Computed values

HSE12 gives the (110) surface of HfTa5Mo4 (P4/mmm) (9.1 Å film) (remark: doubtful: it includes the strain energy of another functional's geometry) a γ_surf of 2.6 J/m^2. PBEsol gives the (10-10) facet of ZrAuIn intermetallic (P-62m, No. 189) (18.7 Å thick film) a γ_surf of 1.6 J/m^2. HSE06 gives the (110) facet of Sc2Zr2Ag intermetallic (I4/mmm, No. 139) (6.7 Å thick film) (remark: doubtful: it includes the strain energy of another functional's geometry) a γ_surf of 1.2 J/m^2. optB88-vdW gives a ClH2LuO2(010) slab (P21/m, No. 11) (3.5 Å thick film) (remark: doubtful: it includes the strain energy of another functional's geometry) a γ_surf of 0.5 J/m^2. TM predicts that the (100) facet of PtB (platinum boride) (I4/mmm, No. 139) (3.8 Å thick film) (remark: doubtful: it includes the strain energy of another functional's geometry) has a γ_surf of 2.2 J/m^2. SevenNet-l3i5 (machine-learned potential) predicts that the (100) facet of WAgCu intermetallic (I4mm, No. 107) (10.9 Å thick film) has a γ_surf of 2.0 J/m^2. r²SCAN gives the (010) surface of Ba2InPbP (P21/m) (7.1 Å film) a γ_surf of 0.6 J/m^2. PBEsol gives the (110) facet of CoPtNi3Al3 intermetallic (P4mm, No. 99) (10.0 Å thick film) a γ_surf of 2.0 J/m^2. HSE06 gives the (10-10) facet of PbSe (lead selenide) (P63/mmc, No. 194) (10.9 Å thick film) (remark: doubtful: it includes the strain energy of another functional's geometry) a γ_surf of 0.3 J/m^2. r²SCAN gives the (111) facet of Ti6Ga2C (titanium gallium carbide) (Fm-3m, No. 225) (18.7 Å thick film) (remark: doubtful: it includes the strain energy of another functional's geometry) a γ_surf of 1.8 J/m^2. r²SCAN predicts that a CN2O2Y2(11-20) slab (P-3m1, No. 164) (5.5 Å thick film) has a γ_surf of 1.1 J/m^2. PET-MAD-S 1.6 (machine-learned potential) gives the (110) facet of WIr2Al intermetallic (P4/mmm, No. 123) (10.0 Å thick film) a γ_surf of 3.0 J/m^2.